Simulation summary

fluorinated β-Ga₂O₃(010) with 11.6 F/nm², ligand transfer F* + CH3COCl → Cl* + CH3COF, which hands Cl to a top Ga atom (originally bonded to 3 F and 2 O), 1.37 nm² cell; HSE06-D3(BJ)//r2SCAN+rVV10 (remark: not checked against measurements; the ligand ends on another atom; the surface is metastable, as it has a lower form); reaction energy from the deepest bound state found to the separated products 1.01 eV
aniline adsorbed on AlN(0001), with OH on three in four of the top Al atoms and H2O on the rest, coverage 1.00 per nm², intact; r2SCAN+rVV10 (remark: the slab has an unscreened polarization field; the surface is metastable, as it has a lower form); d_min(H···N) for O-H···N hydrogen bonds donated by the surface 1.54 Å; largest change in carbon-nitrogen bond length on adsorption 0.029 Å; largest change in nitrogen-hydrogen bond length on adsorption 0.017 Å
polar orthorhombic (Pca21) Hf₀.₇₅Zr₀.₂₅O₂ with Ca on 6.25% of the cation sites and compensating vacancies on 3.12% of the O sites, stress-free, one quasi-random Hf23Zr7Ca2O62 cell; HSE06 (remark: not checked against measurements); a-axis lattice parameter 5.260 Å; cell length b 5.045 Å; lattice parameter c 5.106 Å
amorphous Ga-Zn oxide (Ga:Zn = 1:5), O atom (neighbours Zn at 1.95 Å (which has 4 O), Zn at 1.97 Å (4 O), Zn at 1.99 Å (4 O), Zn at 2.01 Å (4 O); 2.16 Å from the defect) at an O vacancy (charge +2; the missing O was bonded to 4 Zn; nearest metals Zn at 2.1 Å, Zn at 2.4 Å, Zn at 2.5 Å, Zn at 2.5 Å and Zn at 3.0 Å); r²SCAN (remark: such values missed their lab check; a learned potential made the glass); ¹⁷O quadrupole coupling constant (C_Q) -1.20 MHz; electric-field-gradient (EFG) asymmetry η 0.66
monoclinic HfO₂, Sn–Ca defect pair (Sn_Hf–Ca_Hf), charge -1, spin 1/2, about C1 symmetry, nucleus: Ca with 7 O at 2.19 to 2.44 Å, part of the defect, 2.44 Å from the atom with the most spin; HSE06 (remark: this charge is never the stable one); ⁴³Ca quadrupolar coupling constant CQ -4.46 MHz; EFG asymmetry (Vxx − Vyy)/Vzz 0.69; spin-up minus spin-down electron count in the atom's Voronoi cell 0.010 electrons; s-projected spin magnetization within the atom's PAW sphere 0.002 electrons; net p-electron spin within the atom's projector augmented-wave sphere 0.002 electrons; d-orbital spin population in the atom's PAW sphere 0.003 electrons
uncoated GaN(10-10) substrate, ordered monolayer of the phosphonic acid C11H26NO3P (R-PO(OH)2 → RPO3H* + H*, R = 11-aminoundecyl, H* on a surface anion), 3.04 molecules per nm², 1 per cell; optB88-vdW on rev-vdW-DF2 geometries (remark: this kind of calculation missed its lab check; such changes were mostly too negative; protons moved, so the layer isn't quite the equation's product); work function shift ΔΦ on coating (vacuum-level step, excluding band bending) -0.24 eV
the reactant complex of the gas-phase oxidative addition Ru(CH2CHCHCH2)(CO)2 + HBr → RuH(CH2CHCHCH2)Br(CO)2, singlet; ωB97M-V//ωB97X-D3(BJ) (remark: not checked against measurements); ΔH(298 K) relative to separated reactants -50.2 kJ/mol
perovskite BaZrO₃ with 2 substitutional La_Ba and 1 V_Ba in 8 formula units, lowest arrangement found, stress-free, space group Pm, pseudocubic axes a ≤ b ≤ c, single domain at 0 K and fixed strain; LDA (remark: the same calculation in r2SCAN+rVV10 missed its lab check; the cell is polar, so this may be a frozen ferroelectric's response); lowest eigenvalue of ε(0) 32.8; middle principal value of the diagonalised static permittivity tensor 33.3; maximum static dielectric eigenvalue ε_max 51.9
a shorted capacitor of polar (Pca21) HfO2 (001) between Mo(110) electrodes, 8 cation planes thick, bcc Mo strained to fit the film, abrupt single-domain model, polarization counted from cubic fluorite, with 1 O removed for each outermost cation at its top interface, polarized away from the top interface; PBEsol on r2SCAN+rVV10 geometries (remark: the same calculation in HSE06 missed its lab check); electron injection barrier at the electrode from which the polarization points away 1.40 eV; Φn (P pointing toward the interface) 2.10 eV; depth of the valence-band maximum below the electrode Fermi level (P away from the interface) 3.02 eV; hole SBH at the interface on the head side of the polarization vector 2.32 eV
otherwise bare Ge(001)-(2×1), reaction SiCl3* → SiCl2* + Cl* (decomposition of an adsorbed fragment; the group's Cl moves to a surface Ge atom that is bonded to its site, and its Si atom bonds to a surface Ge atom that is bonded to its site) at neighbouring atoms of two dimers in one row (Ge-SiCl3 and Ge-Cl), 2.56 nm² cell; HSE06-D3(BJ)//r2SCAN+rVV10 (remark: not checked against measurements); energy of reaction to the product, lowest-energy site found -0.02 eV
the product complex of the gas-phase abstraction TaCl5 + GeH3 → TaCl4 + GeH3Cl, doublet; PW6B95-D3(BJ)//ωB97X-D3(BJ) (remark: not checked against measurements; strong spin-orbit coupling is left out); ΔH(298 K) relative to separated reactants -84.8 kJ/mol
gaseous RuO(OH), name: hydroxooxoruthenium; binary-encounter-Bethe (BEB) theory on G0W0 levels//ωB97X-D3(BJ) (remark: not checked against measurements; a ground state's spin is unsure); Maxwell-averaged electron ionisation rate coefficient ⟨σv⟩ at Te = 2 eV 4.2e-16 m³/s; Maxwell-averaged electron ionisation rate coefficient ⟨σv⟩ at Te = 3 eV 2.7e-15 m³/s; Maxwell-averaged electron ionisation rate coefficient ⟨σv⟩ at Te = 5 eV 1.5e-14 m³/s; Maxwell-averaged electron ionisation rate coefficient ⟨σv⟩ at Te = 10 eV 7e-14 m³/s